First-principles data

DFT-PBE gives ordered AlAs0.5Sb0.5 (P3m1, No. 156) an elastic constant C44 of 26.45 GPa.
HSE06@PBE gives rocksalt sodium fluoride a calculated minimum vertical band gap of 9.055 eV. Experiment gives it a band gap of 11.5 eV (approximate).
WC predicts that the (001) surface of rutile NiF2 (P42/mnm) (6.1 Å film) (remark: doubtful) has an E_surf of 1.05 J/m².
DFT-r2SCAN gives N substituting for O (next to 1 Mg and 4 Zn) in Mg2ZnO3 (P-3m1) (16.7% N) a cell spin magnetic moment of 0.938 μ_B and a largest atomic spin magnetic moment of 0.521 μ_B.